Calculated properties

crystal  space group  system  method  result
LiAgRh4  Pmmm, orthorhombic  sheared by +2.4% between the [010] and [001] axes  MACE-MPA-0 (machine-learned potential)  energy relative to the unstrained cell 1.864 meV/atom; shear stress 1.734 GPa
Ag2CaBaP2  P-3m1, trigonal  -  M05  computed smallest direct gap 1.860 eV
Ti2Zn2NiCuAl2  P-4m2  -  optB86b-vdW  formation energy -0.3 eV/atom
RhZrMg  P4/nmm, tetragonal  -  r2SCAN  computed band gap 0.0 eV